Within r2SCAN+rVV10, a Pca2_1 Hf₀.₅Zr₀.₅O₂ (011) slab in vacuum (12 cation layers) (P ∥ c, alternating Hf/Zr planes, 3 H₂O(ads) per face and 1 H⁺ moved (P+ face → P− face) per 37 Å²) (remark: not checked against measurements; the bare film is only metastable) is found to have an energy change per cell on H₂O uptake, relative to the bare film (negative if favourable) of -11.149 eV. a slab model of the cubic HfO₂ (111) surface (Fm-3m, free-standing, 5 cation layers) (after replacement of 2 O with 2 NH per 44 Å² on each of the two surfaces) was studied in r2SCAN+rVV10 (remark: not checked against measurements; the film left that phase as it relaxed, and what it became depends on the search; the bare film was held to its symmetry), where its energy of reaction of the bare film with NH₃ to release H₂O, per O replaced by NH (exothermic if negative) equals 0.809 eV. a free-standing (101) film of 8 cation layers cut from polar orthorhombic (Pca21) ZrO2 (polar axis c, 1×2 cell, with 1 × (F⁻ added on the positive face and O replaced by F on the negative face) per 74 Å² cell) was studied in LDA on r2SCAN+rVV10 geometries (remark: not checked against measurements; includes the effect of the field from its faces' net charge; the bare film is only metastable), where its per-pair energy of placing charges on the bare film's surfaces by reaction with HF and elimination of H₂O (negative means energetically favourable) equals -5.008 eV.